Calculated properties

With PBEsol+DMFT, we obtain for SrRhGa (No. 129) a long-time d-shell moment in the paramagnet (maximum over sites) of 0.016 μB, a largest unscreened (instantaneous) d-shell local moment of 1.114 μB and a quasi-particle mass in units of the bare band mass of 1.030.
Calculations on Ta4Co7RuAl4 (No. 215) with PBEsol+DMFT yield a long-time d-shell moment in the paramagnet (maximum over sites) of 0.503 μB, a largest unscreened (instantaneous) d-shell local moment of 1.467 μB and a quasi-particle mass in units of the bare band mass of 1.740.
With PBEsol+DMFT, we obtain for Cr substituting for Au in Au (Im-3m) (3.12% Cr) a long-time d-shell moment in the paramagnet (maximum over sites) of 4.416 μB and a largest unscreened (instantaneous) d-shell local moment of 4.487 μB.
Calculations on Nb_Mg in zinc-blende MgSe (1 of 27 replaced) with PBEsol+DMFT yield a long-time d-shell moment in the paramagnet (maximum over sites) of 2.725 μB and a largest unscreened (instantaneous) d-shell local moment of 2.891 μB.
With PBEsol+DMFT, we obtain for the MnAl5 (10-10) surface (No. 189) (thickness t = 8.1 Å) a long-time d-shell moment in the paramagnet (maximum over sites) of 0.874 μB, a largest unscreened (instantaneous) d-shell local moment of 2.243 μB and a quasi-particle mass in units of the bare band mass of 1.558.
Calculations on the Y3NiAl3Ge2 (10-10) surface (No. 189) (thickness t = 6.0 Å) with PBEsol+DMFT yield a long-time d-shell moment in the paramagnet (maximum over sites) of 0.048 μB, a largest unscreened (instantaneous) d-shell local moment of 0.999 μB and a quasi-particle mass in units of the bare band mass of 1.038.
With PBEsol+DMFT, we obtain for N_O in NiTeO (No. 129) (25% N substitution) a long-time d-shell moment in the paramagnet (maximum over sites) of 0.263 μB and a largest unscreened (instantaneous) d-shell local moment of 1.094 μB.
Calculations on ZrNbTa2Ge2 (P4mm) with PBEsol+DMFT yield a long-time d-shell moment in the paramagnet (maximum over sites) of 0.103 μB, a largest unscreened (instantaneous) d-shell local moment of 1.736 μB and a quasi-particle mass in units of the bare band mass of 1.045.
Calculations on CuCrSnSe4 (No. 74) with PBEsol+DMFT yield a long-time d-shell moment in the paramagnet (maximum over sites) of 3.303 μB and a largest unscreened (instantaneous) d-shell local moment of 3.513 μB.
With PBEsol+DMFT, we obtain for L12 Ni3Ge a long-time d-shell moment in the paramagnet (maximum over sites) of 0.081 μB and a largest unscreened (instantaneous) d-shell local moment of 1.004 μB.
Calculations on Ta2Pt9Ni (No. 123) with PBEsol+DMFT yield a long-time d-shell moment in the paramagnet (maximum over sites) of 0.845 μB and a largest unscreened (instantaneous) d-shell local moment of 1.045 μB.
With PBEsol+DMFT, we obtain for Zr_Hf in ScHfRuCo (No. 99) (1 of 8 replaced) a long-time d-shell moment in the paramagnet (maximum over sites) of 0.250 μB and a largest unscreened (instantaneous) d-shell local moment of 1.443 μB.
Calculations on Sr2CuP2O8 (No. 12) with PBEsol+DMFT (remark: not the ground state) yield a long-time d-shell moment in the paramagnet (maximum over sites) of 0.857 μB and a largest unscreened (instantaneous) d-shell local moment of 0.937 μB.
With PBEsol+DMFT, we obtain for CuNiO2 (No. 194) a long-time d-shell moment in the paramagnet (maximum over sites) of 1.393 μB and a largest unscreened (instantaneous) d-shell local moment of 1.669 μB.
With PBEsol+DMFT, we obtain for VAlF5 (No. 71) a long-time d-shell moment in the paramagnet (maximum over sites) of 2.983 μB and a largest unscreened (instantaneous) d-shell local moment of 3.003 μB.
Calculations on a neutral Fe vacancy (site 2 of 4) in rhombohedral Y2Fe17N3 (R-3m) (44-atom cell) with PBEsol+DMFT yield a long-time d-shell moment in the paramagnet (maximum over sites) of 2.162 μB and a largest unscreened (instantaneous) d-shell local moment of 2.579 μB.
With PBEsol+DMFT, we obtain for the MnRh3Pt (010) surface (No. 11) (thickness t = 7.6 Å) (remark: not the ground state) a long-time d-shell moment in the paramagnet (maximum over sites) of 4.004 μB and a largest unscreened (instantaneous) d-shell local moment of 4.098 μB.
Calculations on Sc4Mn4PbSi3 (No. 107) with PBEsol+DMFT yield a long-time d-shell moment in the paramagnet (maximum over sites) of 3.190 μB and a largest unscreened (instantaneous) d-shell local moment of 3.431 μB.
With PBEsol+DMFT, we obtain for Rh_Pt (site 1 of 2) in TiSnPt2S8 (No. 10) (1 of 4 replaced) a long-time d-shell moment in the paramagnet (maximum over sites) of 0.078 μB and a largest unscreened (instantaneous) d-shell local moment of 1.430 μB.
With PBEsol+DMFT, we obtain for WCrO4 (Cmmm) (remark: not the ground state) a long-time d-shell moment in the paramagnet (maximum over sites) of 2.946 μB and a largest unscreened (instantaneous) d-shell local moment of 3.105 μB.
Calculations on a (11-20)-oriented slab of NiAuIn2 (ca. 8 Å thick, outermost indium exchanged for aluminum) with PBEsol+DMFT yield a long-time d-shell moment in the paramagnet (maximum over sites) of 0.059 μB, a largest unscreened (instantaneous) d-shell local moment of 0.942 μB and a quasi-particle mass in units of the bare band mass of 1.138.
With PBEsol+DMFT, we obtain for the TaV5W6 (001) surface (No. 71) (thickness t = 13.0 Å) a long-time d-shell moment in the paramagnet (maximum over sites) of 0.316 μB, a largest unscreened (instantaneous) d-shell local moment of 1.907 μB and a quasi-particle mass in units of the bare band mass of 1.152.
With PBEsol+DMFT, we obtain for Mn_Al in 211 MAX phase Ta2AlC (12.5% Mn substitution) a long-time d-shell moment in the paramagnet (maximum over sites) of 3.313 μB and a largest unscreened (instantaneous) d-shell local moment of 3.529 μB.
With PBEsol+DMFT, we obtain for a (10-10) film of Ti2Sn (about 8 Å thick) a long-time d-shell moment in the paramagnet (maximum over sites) of 0.413 μB, a largest unscreened (instantaneous) d-shell local moment of 1.722 μB and a quasi-particle mass in units of the bare band mass of 1.342.